Q: What does DFT-r2SCAN give for the (111) surface of Mn3Pt (P-4m2) (ending in Mn3Pt over Mn3Pt)?
A: The E_surf is 1.66 J m-2.